First-principles data

[B3LYP-D4/C-PCM with no outer waters] [Zr(NH₃)(OH)₄(H₂O)] (solvent: water), distorted octahedral, singlet: r(Zr–NH₃) = 2.433 Å, shortest Zr–O(hydroxo) bond distance = 2.023 Å, maximum Zr–O bond length to a hydroxide ligand = 2.039 Å, r(Zr–O_water) = 2.382 Å